DFT results

According to r2SCAN+rVV10, an unsupported 8-cation-layer (110) slab cleaved from ferroelectric o-ZrO2 (Pca21) (polar c axis, 3 O replaced with F (2 F per O) on each face of a 37 Å² surface cell) (remark: not checked against measurements; it may have no barrier to the lower form; only metastable) has a surface energy σ (mean of both faces, relative to the crystal and free HF and H2O at 0 K) of -0.82 J/m^2, a relative energy (references: monoclinic P21/c bulk, free HF and free H2O, 0 K) of -204.2 meV per cation, an energy of the exchange reaction between the bare film and HF, evolving H2O, per O replaced by 2 F (negative if exothermic) of -2.095 eV, a relative energy (vs. this slab's lowest-energy structure found) of 64 meV per cation, a magnitude of the vacuum-level step across the film of 0.13 eV and an ionisation energy change ΔIE from the bare film (bulk band-edge reference, two-face average) of 3.46 eV. According to r2SCAN+rVV10, an isolated slab with 3 metal-atom layers built from bulk P21/c HfO2 in the (010) orientation (before adsorption) (remark: not checked against measurements; it may have no barrier to the lower form; only metastable) has a surface energy σ (mean of both faces) of 2.53 J/m^2, an E − E(bulk monoclinic P21/c) of 1386.8 meV per cation, a relative energy (vs. this slab's lowest-energy structure found) of 244 meV per cation and a magnitude of the vacuum-level step across the film of 0.00 eV. According to one-shot HSE06 on r2SCAN+rVV10 orbitals and geometries, an isolated slab with 5 metal-atom layers built from bulk P21/c Hf0.5Zr0.5O2 in the (011) orientation (layered order with Hf and Zr each on every other plane, no surface passivation) (remark: not checked against measurements) has a surface energy σ (mean of both faces) of 1.68 J/m^2 and an E − E(bulk monoclinic P21/c) of 789.6 meV per cation.